- SnGe5C2 (R3m): PBEsol formation energy 0.52 eV per atom
- ZrInSi2 (P4/mmm, No. 123): r2SCAN formation energy -0.06 eV per atom
- Ta2ZrTiN4 (Cmmm, No. 65): HSE06 (remark: doubtful: it includes the strain energy of another functional's geometry) formation energy -1.41 eV per atom
- CaZnPH (R-3m, No. 166): LDA (remark: doubtful: it includes the strain energy of another functional's geometry) formation energy -0.80 eV per atom
- In4AlN2Sb3 (R3m, No. 160): PBEsol formation energy 0.18 eV per atom
- Ag2GaAlO4 (Pmma): PBEsol formation energy -1.65 eV per atom
- TaMo2N (C2/m, No. 12): rev-vdW-DF2 formation energy -0.48 eV per atom
- CaLa3Al8 (P3m1, No. 156): r2SCAN+SOC formation energy -0.48 eV per atom
- Pb7S2Se3Te2 (R3m): r2SCAN formation energy -0.44 eV per atom
- BiVO4 (C2/m, No. 12): PBEsol formation energy -1.95 eV per atom
- Mg3CdS4 (Cmmm, No. 65): PET-OMat-S (machine-learned potential) formation energy -1.18 eV per atom
- Hf3ZrSe5Te3 (P3m1, No. 156): rev-vdW-DF2 (remark: doubtful: it includes the strain energy of another functional's geometry) formation energy -1.21 eV per atom